Simulation summary

[HSE06 ΔSCF on r2SCAN geometries] AlN (aluminium nitride), yttrium-nitrogen pair (Y_Al–N_i), charge -3, atom: Y with 5 N at 2.13 to 2.40 Å, part of the defect (remark: such values missed their lab check, which had only other elements): Y 3d XPS chemical shift vs. Y on the Al site (q = 0) = -1.85 eV